Within DFT-PBEsol, monoclinic Sn4Si4C5Ge3 [Pm, monoclinic] (biaxially strained by -2.25% in the (100) plane, cell otherwise fixed) is found to have a density of states within about 0.4 eV of the Fermi energy of 0.157 states/eV per atom, a strain energy of 14.96 meV atom⁻¹ and an average in-plane normal stress (+ tensile, − compressive) of -6.664 GPa.
Hf3VSi8 [C222] was studied in r2SCAN+rVV10, where its density of states within about 0.4 eV of the Fermi energy equals 0.256 states/eV per atom.
B2 TiZn [Pm-3m, cubic] (initial space group: Pmma) was studied in DFT-PBE, where its density of states within about 0.4 eV of the Fermi energy equals 0.761 states/eV per atom, its Voigt–Reuss–Hill shear modulus equals 50.97 GPa, its VRH Young's modulus equals 133.2 GPa, its elastic constant C11 equals 138.9 GPa, its elastic constant C12 equals 103.0 GPa and its elastic constant C44 equals 99.33 GPa.
Within DFT (r2SCAN), Ir3Ge7 [Im-3m] is found to have a density of states within about 0.4 eV of the Fermi energy of 0.163 states/eV per atom.
Within rev-vdW-DF2, tetragonal SnCdO2 [P4mm, tetragonal] (P = 1 GPa) (remark: doubtful: the average over energy may be far from the value at the Fermi level itself, and can even change the other way) is found to have a density of states within about 0.4 eV of the Fermi energy of 0.309 states/eV per atom.
rhombohedral Mn2OS [R-3m, rhombohedral] (collinear AFM, moments changing sign from one (10-10) plane to the next) was studied in DFT (LDA), where its density of states within about 0.4 eV of the Fermi energy equals 0.489 states/eV per atom, its maximum atom-resolved spin moment equals 4.252 Bohr magnetons and its energy referenced to the solution from a ferromagnetic initial guess equals 6.60 meV per Mn atom.
orthorhombic ordered NaMnP0.25As0.75 [Pmm2, orthorhombic] was studied in DFT (LDA), where its density of states within about 0.4 eV of the Fermi energy equals 0.616 states/eV per atom, its spin polarization near the Fermi level equals -14.61 % and its maximum atom-resolved spin moment equals 1.749 Bohr magnetons.
Within rev-vdW-DF2, trigonal Si6Ge5Sn [P3m1, trigonal] (+1% [0001] uniaxial strain) is found to have a density of states within about 0.4 eV of the Fermi energy of 0.075 states/eV per atom.
monoclinic CoPt7Ni6 [C2/m, monoclinic] (+1% [001] uniaxial strain) was studied in DFT (LDA), where its density of states within about 0.4 eV of the Fermi energy equals 1.515 states/eV per atom, its spin polarization near the Fermi level equals -25.57 %, its maximum atom-resolved spin moment equals 1.769 Bohr magnetons, its strain energy equals 0.869 meV atom⁻¹ and its uniaxial stress (+ tensile, − compressive) equals 2.233 GPa.
antiperovskite MgCCo3 (spin polarization neglected) was studied in DFT-PBEsol, where its density of states within about 0.4 eV of the Fermi energy equals 0.968 states/eV per atom.
monoclinic TiMoGe4 [P2/c, monoclinic] was studied in DFT-PBEsol, where its density of states within about 0.4 eV of the Fermi energy equals 0.474 states/eV per atom.
orthorhombic Ti3Co2Ni2Si5 [Pmm2, orthorhombic] (biaxial ε_∥ = +3%, (001) plane) was studied in WC, where its density of states within about 0.4 eV of the Fermi energy equals 0.464 states/eV per atom.